Calculated properties

We ran DFT (PBEsol) on ordered Sn₀.₅Si₀.₅O₂ (Pmma) and found that its energy of formation is -1.8 eV/atom.
We ran optB88-vdW on ScGaAs₂ (R3̄m) and found that its energy of formation is -0.6 eV/atom.